DFT results

When Ag1 Se18 Zn17 [R3m] is calculated with DFT (PBEsol) (remark: doubtful), the largest on-site spin moment is 0.028 μB.

We ran DFT-LDA on Ag3 Au1 In8 [P422] and found that its energy of mixing ΔE_mix (reference states: AgIn2 and AuIn2, both in space group I4/mcm) is -3.999 meV atom⁻¹.

We ran DFT (PBEsol) on Na substituting for Ca in Sr2CaAu [Cmcm] (1 in 6) and found that its average DOS within approximately ±0.4 eV of the Fermi level is 0.905 states/eV per atom.

When Ge1 Pt1 Si2 Zr2(100) surface [Pmn2_1] (4.0 Å slab) is calculated with HSEsol, the WF is 4.73 eV.

When a Zr_Nb center in Hf2 Nb1 Sb1 [P4/mmm] (1/8 substitution) is calculated with r²SCAN+SOC, the average DOS within approximately ±0.4 eV of the Fermi level is 0.657 states/eV per atom.

We ran DFT-LDA on Al5N3As2 [C2] (remark: doubtful: it includes the strain energy of another functional's geometry) and found that its ΔE_f is -0.98 eV atom⁻¹.

We ran DFT (PBEsol) on an Au_Mg center in La2 Mg1 O6 Si1 [I4/m] (1/4 substitution) and found that its net magnetic moment of the simulation cell (spin only) is 1 μB and its largest on-site spin moment is 0.453 μB.

When the (100) surface of Pd2Ni [I4/mmm] (5.4 Å film) is calculated with r2SCAN meta-GGA, the net spin moment is 0.56 Bohr magnetons per atom.

When Cd1 K2 S4 Sn1(100) surface [C2] (17.7 Å slab) is calculated with mBEEF, the ionisation energy is 6.14 eV.

When K2 Ni1 O2(110) surface [I4/mmm] (5.5 Å slab) is calculated with HSE06 hybrid DFT, the net spin moment is 0.40 Bohr magnetons per atom.

We ran DFT (PBEsol) on a Rh_In center in InSb-I (1/16 substitution) (remark: doubtful) and found that its net magnetic moment of the simulation cell (spin only) is 1 μB and its largest on-site spin moment is 0.320 μB.

When Ge2 La1 Pd1 Si1(100) surface [I4mm] (6.7 Å slab) is calculated with DFT (PBEsol), the theoretical band gap is 0.00 eV.